{"formula": "trigonal Y2CuAl3", "sg": "#156", "xc": "MACE-MPA-0 (machine-learned potential)", "remark": "without LO-TO splitting", "highest phonon wavenumber at q = 0 (without LO–TO splitting) [cm-1]": 347}
{"formula": "rhombohedral B4PAsSb2", "sg": "#160", "case": "-1% uniaxial strain parallel to [11-20]", "xc": "PBEsol", "strain energy [meV per atom]": 1.215, "uniaxial tensile stress (negative in compression) [GPa]": -2.592}